First-principles data

r²SCAN + T-matrix and Boltzmann transport gives Nb on Mg's site in MgO (space group Fm-3m) (neutral, 3 unpaired electrons, 1e20 defects/cm³) (remark: this method missed its lab check; leaves out scattering by the defect's spin or reorientation) a lattice thermal conductivity κ_L at 300 K in the mass-only approximation for defect scattering of 44.4 W m⁻¹ K⁻¹ and a lattice thermal conductivity κ_L at 300 K including only the force-constant perturbation of the defect of 46.2 W m⁻¹ K⁻¹. r²SCAN gives fluorine substituting for oxygen in amorphous indium zinc oxide with In:Zn = 5:1 (charge -1, as a fluoride ion, with two electrons trapped near it, with F bonded to Zn at 2.12 Å, Zn at 2.16 Å, In at 2.39 Å, In at 2.45 Å) (remark: a learned potential made the glass; in a larger cell the conduction band may take its electrons) a highest harmonic vibrational frequency of the defect atoms (host fixed) of 280 1/cm and an AIM charge q(F) of that atom of -0.81 e. r²SCAN molecular dynamics gives one impact of a neutral 14.3 eV Xe atom on bare Pt(111) (incident at 45° from the normal, on a line that passes 1.84 Å from Pt at the top and 1.91 Å from Pt at the top, slab at 0 K, depths below the host's highest atom, negative above it) (remark: one trajectory, not a mean) a potential energy gain after 90.2 fs of 3.72 eV, a potential energy gain after 108.2 fs of 4.43 eV, a potential energy gain after 116.3 fs of 4.80 eV, a potential energy gain after 129.3 fs of 3.60 eV, a potential energy gain after 170.5 fs of 3.76 eV and a potential energy gain after 210.8 fs of 4.47 eV. PBEsol on HSE06 geometries gives a substitutional Al impurity at the Hf site in monoclinic HZO (space group No. 7) (polar orthorhombic phase, Hf and Zr in alternate (001) planes, charge 0, spin 1/2, about C1 symmetry, nucleus: Hf with 7 O at 2.04 to 2.27 Å, 3.73 Å from the atom with the most spin) (remark: a lower, rearranged state exists) a site spin magnetisation (Voronoi-cell integration) of -0.001 electrons. r²SCAN predicts that an O atom (bonded to 1 Ga and 3 Zn; 2.78 Å from the defect) at an O vacancy holding two H (charge 0; as two H on metals; the missing O was bonded to 1 In, 1 Ga and 1 Zn; nearest metals Ga at 2.2 Å, Zn at 2.2 Å, In at 2.3 Å, Zn at 3.3 Å and Zn at 3.5 Å) in amorphous In-Ga-Zn oxide (In:Ga:Zn = 1:3:6) (remark: such values missed their lab check; a learned potential made the glass) has a ¹⁷O C_Q of -0.89 MHz and an electric field gradient asymmetry parameter of 0.57. r²SCAN+rVV10 predicts that Si0.5Ge0.5(100)-(2×1), with one H on each dimer atom, after replacing 4.9 H per nm² by I (1.23 nm² cell) (remark: from a provisional projection; one random arrangement of the alloy) has a mean ICOHP of the intact back bonds to Ge, Si before the modification (surface Ge bonded to 1 I of the added atoms) of -5.16 eV and a mean ICOHP of the intact back bonds to Ge, Si after the modification (surface Ge bonded to 1 I of the added atoms) of -5.06 eV. r²SCAN predicts that an O atom (bonded to 1 In, 2 Ga and 1 Zn; 2.56 Å from the defect) at an O vacancy (charge 0; the missing O was bonded to 1 In and 2 Ga; nearest metals Ga at 1.4 Å, Ga at 1.7 Å, In at 2.3 Å, Ga at 3.5 Å and Zn at 3.6 Å) in amorphous phase of In-Ga-Zn-O with 2:3:1 cation stoichiometry (remark: such values missed their lab check; a learned potential made the glass) has a ¹⁷O C_Q of 2.83 MHz and an electric field gradient asymmetry parameter of 0.87. HSE06 ΔSCF on r²SCAN+rVV10 geometries gives a C atom (bonded to H and 2 C; one of 5 alike) of intact adsorbed benzaldehyde on a-Al2O3 functionalized with OH at 7.2 groups/nm² (areal coverage of 0.90 per square nanometer) (remark: its lab check passed, but had no case like this; one small patch, and a learned potential made the glass; the surface is metastable, as it has a lower form; less sure, as electrons probably drifted into a level that the hole pulls down) a C 1s binding energy (referenced to the vacuum level of the adsorbate-free surface, calibrated to one measured line) of 290.77 eV. r²SCAN+rVV10//rev-vdW-DF2 predicts that Mo((CH3)3CN)2(N(CH3)2)2 adsorbed on Mo(111) (remark: the same calculation in rev-vdW-DF2 missed its lab check; some starts fell apart, so it may be short-lived) has an energy of adsorption (negative = exothermic) of -5.59 eV and an E_f (vs. Mo(s), CH4(g), NH3(g), H2(g)) of 6.41 eV. ωB97M-V/SMD//B3LYP-D4 with no outer waters gives the uncharged aqueous species [NbO(OH)3(H2O)2] (distorted octahedron, spin multiplicity 1) an IAO charge on Nb of 1.81 e, an average net charge per OH⁻ ligand from IAO population analysis of -0.46 e, an IAO atomic charge of the oxido ligand of -0.71 e, a mean IAO charge of the aqua ligands of 0.14 e and a partial charge on the most positive H atom from intrinsic atomic orbital analysis of 0.436 e. transition-state theory on rev-vdW-DF2//r²SCAN+rVV10 (no better than guessing on published processes) predicts that the initial uptake of tricarbonyl(trimethylenemethane)ruthenium after the inhibitor 3-hexyne (100 Pa; a full layer wherever it stays) on clean ruthenium (0001) versus OH-terminated amorphous Ta2O5 (4.7 OH/nm²) (P_prec = 10 Pa) (remark: this method missed its lab check on sticking probabilities; first steps on ideal surfaces, not a film's selectivity; one patch of a glass that a learned potential made; the limits are for a further step that takes 1 s or no time; the slab has a lower form; this approach missed its lab check on selectivity; uptake on Ru(0001) is rough; uptake on Ta2O5 may be too low) has a lower bound on log10(r_uptake on Ru(0001) / r_uptake on Ta2O5) at 150 °C of -16.7, a lower bound on log10(r_uptake on Ru(0001) / r_uptake on Ta2O5) at 250 °C of -13.6, a lower bound on log10(r_uptake on Ru(0001) / r_uptake on Ta2O5) at 350 °C of -11.5, an upper bound of log_10(r_Ru(0001)/r_Ta2O5), r = uptake rate, at 150 °C of -13.7, an upper bound of log_10(r_Ru(0001)/r_Ta2O5), r = uptake rate, at 250 °C of -8.6 and an upper bound of log_10(r_Ru(0001)/r_Ta2O5), r = uptake rate, at 350 °C of -6.1. r²SCAN+rVV10 gives Mo(NMe2)4 adsorbed on Si(100)-(2×1), with one OH and one H on each dimer, and every OH on the same side of the row (intact molecule, surface coverage 0.85 nm^-2) (remark: not checked against measurements; the gap nearly closes, so it's sensitive to the cell and method) an adsorption energy, defined as E(adsorbate/surface) − E(surface) − E(free adsorbate) of -0.87 eV. r²SCAN+rVV10 gives the ligand transfer F* + SiCl4 → Cl* + SiFCl3, which hands Cl to a top Ti atom (originally bonded to 4 O and 2 F) on fluorinated anatase TiO2(101), with 10.3 F per nm² (1.16 nm² cell) an equilibrium length of the newly formed Cl-Ti bond in the optimized product structure of 2.19 Å. ωB97M-V/SMD//B3LYP-D4 predicts that the fourth transition state in the aqueous cleavage of the Ge-O bond of Ge(OH)3-OGe(OH)3 (a cluster model of GeO2) by H2SO4 (3 further explicit waters, etchant at 1 mol/L, its parts already together, associative path; at this point: Ge-O breaks) has a Ge-O WBO (bond to leaving group) of 0.17, an IAO charge on the central Ge atom of 1.76 e and a partial charge on the leaving oxygen from intrinsic atomic orbital analysis of -0.83 e. PBEsol + Landauer transport predicts that the (30-32)[1-210] STGB in hcp Re (remark: the same calculation in r2SCAN missed its lab check) has an areal resistance of 1.06 fΩ m², a mean electron reflectivity of 56.1 % and an areal Landauer conductance of 0.5279 ×10¹⁵ S/m². scalar-relativistic r²SCAN gives an isolated system of one neutral oxygen atom and one neutral fluorine atom (lowest state identified, negative values mean the fluorine end is negative) a dipole at 0.3 Å internuclear separation of -0.36 D, a dipole at 0.35 Å internuclear separation of -0.27 D, a dipole at 0.4 Å internuclear separation of 0.38 D, a dipole at 0.45 Å internuclear separation of 1.44 D, a dipole at 0.5 Å internuclear separation of 0.65 D and a dipole at 0.6 Å internuclear separation of -1.25 D. harmonic transition-state theory on RPBE//rev-vdW-DF2 predicts that the reaction Ni(iPr-dad)* → Ni* + iPr-dad* on Ni(111) (iPr-dad: 1,4-diisopropyl-1,4-diazabutadiene) has a log10(k_f/s⁻¹) at 200 °C of 3.4, a log10(k_f/s⁻¹) at 300 °C of 5.0, a log10(k_f/s⁻¹) at 400 °C of 6.2 and a base-10 logarithm of the per-site reverse rate constant in s⁻¹ at 300 °C and unit coverages of 9.5. DD-r²SCAN gives a substitutional K impurity at the Al site in aluminum nitride (ground-state configuration in each charge state) (remark: not checked against measurements) a relaxation volume at charge -1, Fermi level at the top of the valence band of 15.9 Å³, a V_rel (q = -1, E_F = CBM) of 8.9 Å³, a strain derivative of the defect formation energy, dE_f/dε, for biaxial tension in the (001) plane, q = -1, E_F at the VBM of -463 meV/%, a dE_f/dε for uniaxial stress ∥ [100] (ε > 0 in tension, q = -1, E_F = E_VBM, min. over orientations) of -171 meV/% and an upper limit over orientations of the formation energy vs. tensile strain slope, uniaxial stress along [100], charge -1, Fermi energy at the valence band edge of -153 meV/%. HSE06-D3(BJ) on r²SCAN+rVV10 geometries gives one bromine atom on suspended monolayer 1H-WS2 with a single top-side sulfur vacancy (where it lands from above) a total spin magnetic moment of 1 μ_B and a computed HOMO–LUMO gap at the Γ point in a periodic sheet of 80 atoms of 1.06 eV. r²SCAN on r²SCAN+rVV10 geometries predicts that a surface O atom (bonded to 3 Hf, and to Hf of the adsorbate; 1.4 Å below the adsorbate-free surface's top heavy atom) beside the adsorbed product of the step O-H* + O-Hf(C5H5)(NMe2)2* → (O)2Hf(C5H5)(NMe2)* + HNMe2 (earlier: HfCp(NMe2)3 binds at O-H and loses NMe2 as HNMe2) on hydroxylated monoclinic HfO2(-111), with 2.3 terminal OH and 2.3 bridging OH per nm² (coverage 0.76 per nm²) (remark: the product may have lower forms) has a Bader charge on O in the ground state of -1.37 e and a Bader atomic charge q(O) in the core-hole final state, hole charge counted of -0.83 e. HSE gives a vacancy of C next to a vacancy of Si in 4H-SiC (space group P63mc) (4H polytype, charge 0, spin 1, on the hexagonal site of Si and the quasi-cubic site of C, about Cs symmetry, nucleus: Si with 4 C at 1.83 to 1.91 Å, 1.83 Å from the atom with the most spin, mean of 2 alike, the highest in isotropic coupling's size of 3 such) (remark: the ground state is unsure; the isotropic part lacks core polarization) an isotropic hyperfine constant a(²⁹Si) of 12.5 MHz and an anisotropic part b of the silicon-29 hyperfine interaction (where A∥ = a + 2b) of -0.32 MHz. r²SCAN predicts that nitrogen substituting for oxygen in amorphous indium zinc oxide with In:Zn = 2:1 (Fermi level at the conduction band edge, reference states ½N2 and ½O2, oxygen site with original nearest neighbors Zn (1.90 Å) and In (2.05, 2.08 Å)) (remark: a learned potential made the glass; not checked against measurements, and a related check on crystals missed; one site in one model) has an energy of formation for charge state +1 of 4.51 eV. ωB97X-D3(BJ) predicts that gaseous InH(NH3) (name: amminehydridoindium) has a distance from the indium centre to a ligand hydrogen atom of 1.859 Å, an In–N interatomic distance of 2.638 Å and a H–In–N angle of 78 degrees. RPBE//r²SCAN+rVV10 gives the reaction Zn* + 2 F* + Hhfac(g) → ZnF(hfac)(g) + HF(g) at the added Zn atom (originally bonded to 5 F) on (110) ZnF2 with one additional ZnF2 unit (1.65 nm² supercell) (remark: r2SCAN+rVV10 missed its lab check on which materials etch) an energy of the overall reaction per atom removed of 0.48 eV. transition-state theory on rev-vdW-DF2//r²SCAN+rVV10 predicts that bis(ethylcyclopentadienyl)ruthenium adsorbed on a full inhibitor layer of butanethiol (bound by BuSH + OH* → C4H9S* + H2O; 5.2 per nm²) on amorphous InGaZnO4 with 6.9 OH per 100 Å² of surface (A = 1.16 nm², P = 10 Pa) (remark: not checked against measurements; one patch of a glass that a learned potential made; the slab has a lower form; with estimated vibrations) has a lg θ_eq for molecular adsorption at 250 °C, with no reactions considered of -9.1. B2GP-PLYP-D3(BJ)//ωB97X-D3(BJ) predicts that gaseous Ta(SH) (name: (sulfanyl)tantalum) (remark: not checked against measurements; spin-contaminated) has an anion vertical detachment energy of 1.00 eV. r²SCAN predicts that grain boundary diffusion of H along the Σ5 (210)[001] symmetric tilt grain boundary in fcc Rh (remark: this method missed its lab check) has a H interstitial migration barrier along [001] of 0.31 eV and a H interstitial migration barrier along [1-20] of 0.39 eV. optB88-vdW//r²SCAN+rVV10 gives an inhibitor layer of hexanethiol (bound by HexSH → C6H13S* + H*, opening a bond of the surface) on amorphous Si3N4, surface groups: 4.3 NH2/nm² + 4.3 NH/nm² (surface cell area 1.16 nm²) (remark: r2SCAN+rVV10 missed its lab check on layers' densities and losses; one patch of a glass that a learned potential made; sensitive to the site; the slab has a lower form; this layer may not form) a stepwise reaction energy per added molecule for a coverage increase from 0 to 0.9 molecules/nm² of -1.68 eV, a stepwise reaction energy per added molecule for a coverage increase from 0.9 to 1.7 molecules/nm² of -1.25 eV, a stepwise reaction energy per added molecule for a coverage increase from 1.7 to 2.6 molecules/nm² of -0.84 eV and a stepwise reaction energy per added molecule for a coverage increase from 2.6 to 3.4 molecules/nm² of -0.27 eV. r²SCAN predicts that an isolated [100] wire in vacuum, 0.46 nm in diameter, of tetragonal molybdenum disilicide (space group No. 139) (4 atoms per unit cell, composition Mo2Si2) has a fraction of bulk bonds broken in the ideal cut (bond cutoff 3.13 Å) of 55 % and a ratio of undercoordinated to total atoms N_uc/N_tot for the ideal bulk truncation of 100 %. LAK ΔSCF on r²SCAN geometries gives a Ga atom (with a share of the trapped electrons; neighbours O at 1.83, 1.85 and 1.90 Å; nearest metal In at 2.64 Å; 2.47 Å from the defect) at an O vacancy holding one H (charge -1; as H on metal; the missing O was bonded to 2 In and 2 Zn; nearest metals Zn at 2.0 Å, In at 2.3 Å, In at 2.4 Å, Ga at 2.5 Å and Zn at 2.6 Å) in amorphous phase of In-Ga-Zn-O with 3:1:1 cation stoichiometry (remark: not checked against measurements; a learned potential made the glass; it may ionize in a larger cell; metals trap two of the electrons, and in HSE06 such forms are almost never as stable as charge +1; without the cell's charged background, about 0.2 eV higher per unit of positive charge) a Ga 2p core-level binding energy shift relative to the Ga average in the defect-free film of -0.62 eV. PBE0-D3(BJ)//ωB97X-D3(BJ) gives the reactant complex of the gas-phase abstraction TiBr4 + SiH3 → TiBr3 + SiH3Br (doublet) (remark: not checked against measurements) an enthalpy relative to the separated reactants at 298 K of -6.6 kJ/mol. r²SCAN gives vacancy-mediated migration of Ag in cubic ruthenium aluminide (space group No. 221) (substitutional on the Ru site, paired with V_Ru) a Bader charge on Ag at the saddle point of -0.97 e, a m_Ag at the TS of 0.0 μ_B, a relaxation volume ΔV_rel at the transition state of 6.0 Å³, a shortest Ag–Al separation in the transition-state geometry of 2.66 Å and a shortest Ag–Ru separation in the transition-state geometry of 2.88 Å.